Calculated properties

HSE gives tetragonal Ni8Zn [No. 139] (+2% strain applied along the [110] axis) a density of electronic states g(E) within roughly 0.2 eV on either side of the Fermi level of 0.232 states/eV per atom, a spin polarisation in the vicinity of the Fermi level of -6.51 % and a maximum site-projected spin moment of 0.800 μB.
r²SCAN predicts that hexagonal Fe6GaGe [No. 187] ((0001)-plane biaxial strain: -3%, cell clamped out of plane) has a density of electronic states g(E) within roughly 0.2 eV on either side of the Fermi level of 0.531 states/eV per atom, a spin polarisation in the vicinity of the Fermi level of -29.22 %, a maximum site-projected spin moment of 2.481 μB, an elastic strain energy of 25.80 meV atom⁻¹ and a mean in-plane normal stress in the tension-positive convention of -12.39 GPa.